Compound, Symmetry, Theory, Bulk modulus [GPa]
cubic Al₂LiPt, Fm-3m, PET-OMAD-S (machine-learned potential), 121
tetragonal AgMo₃, P4/mmm, PBEsol, 209
tetragonal CuNiSn, I4mm, MACE-MPA-0 (machine-learned potential), 117
tetragonal AlAs₃In₂, I-4m2, PBEsol, 61
xenotime-type AsLuO₄, -, PET-OMAD-S (machine-learned potential), 118
tetragonal HgSeTe₂Zn₂, I-4m2, Stillinger-Weber (force field), 56
NaIn2, P63/mmc, PET-MAD-S 1.6 (machine-learned potential), 32
tetragonal C₂HfTa, P4/mmm, LDA, 314